DFT results

According to the RPA on formation and cohesion (on r2SCAN's orbitals), BaMg2S3 (Cmcm) has a formation energy in the random phase approximation of -1.76 eV atom⁻¹ and a RPA cohesive energy of 3.88 eV atom⁻¹.

According to the RPA on formation and cohesion (on r2SCAN's orbitals), Sc3RhC4 (C2/m) has a formation energy in the random phase approximation of -0.60 eV atom⁻¹ and a RPA cohesive energy of 6.33 eV atom⁻¹.